Simulation summary

Q: What does r2SCAN give for a Si dopant on a Ge site (site 1 of 3) in CuGe4Ir3Sr2 (space group C222, No. 21) (1-in-12 replacement)?
A: The density of states within about 0.4 eV of the Fermi level is 0.542 states/eV per atom.

Q: What does r2SCAN give for a Li dopant on a Pd site in Cu3Pd2 (space group C2/m, No. 12) (1-in-12 replacement)?
A: The density of states within about 0.4 eV of the Fermi level is 0.341 states/eV per atom.